First-principles data

Mg4Sc3S8 (magnesium scandium sulfide) (C2/m) by r²SCAN => average QTAIM atomic volume of Mg 5.6 Å3, average QTAIM atomic volume of Sc 10.4 Å3, average QTAIM atomic volume of S 28.4 Å3
Hf-Rh-Au compound HfRhAu (P4/nmm) by r²SCAN => reflectance at 450 nm 42 %, reflectance at 550 nm 42 %, reflectance at 633 nm 36 %, reflectance at 650 nm 36 %
K2NaCoH6 (potassium sodium cobalt hydride) (Fm-3m) by r²SCAN => average QTAIM atomic volume of K 19.4 Å3, average QTAIM atomic volume of Na 10.0 Å3, average QTAIM atomic volume of Co 11.5 Å3, average QTAIM atomic volume of H 9.9 Å3
Ba-Ir-Pt-Sn compound Ba2Ir3PtSn4 (P-4m2) by r²SCAN => unscreened Drude plasma energy 3.69 eV, minimum unscreened ħω_p over polarizations 1.77 eV, energy of the lowest plasmon mode 11.84 eV, plasmonic figure of merit −ε′/ε″ at 633 nm 0.26, α_s (opaque sample) 40 %, VLT (10 nm film) 35 %